Within r2SCAN, tetragonal ordered Mg0.5Zn0.5Se (space group No. 115) (at 3 GPa) is found to have a lattice constant a of 4.030 Å, a lattice constant c of 5.743 Å, a density of 4.409 g/cm³, a mean distance to the nearest neighbour of 2.455 Å, a shortest distance from Zn to its first shell of neighbours of 2.435 Å and a longest distance from Zn to its first shell of neighbours of 2.435 Å.